{"formula": "orthorhombic Nb2YN4", "sg": "Cmcm, orthorhombic", "xc": "r2SCAN meta-GGA", "rigidity modulus [GPa]": 154, "E [GPa]": 385, "Poisson's ratio": 0.25, "crystallographic density D_x [g/cc]": 6.69, "bulk modulus under hydrostatic loading [GPa]": 254, "universal anisotropy factor A_U": 0.14}
{"formula": "monoclinic La4PTeS2", "sg": "P2/m, monoclinic", "xc": "r2SCAN+rVV10", "intraband plasma frequency [eV]": 3.22, "Fermi velocity v_F (rms) [×10⁵ m/s]": 5.06, "resistivity–mean free path product (ρλ) [×10⁻¹⁶ Ω m²]": 25.2, "lowest plasma frequency ω_p [eV]": 2.63, "Drude plasma energy (maximum over directions) [eV]": 3.52, "electrical resistivity times electron mean free path (ρ·λ) for transport along the best axis [×10⁻¹⁶ Ω m²]": 21.8}